bare copper(110), MoO2Cl2 adsorbed on a full inhibitor layer of (dimethylamino)trimethylsilane (bound by SiMe3(NMe2) → SiC5H14N* + ½ H2; 1.9 per nm²), A = 1.08 nm² per cell; optB88-vdW//r²SCAN+rVV10 (remark: not checked against measurements); molecular adsorption energy (negative if bound): -1.51 eV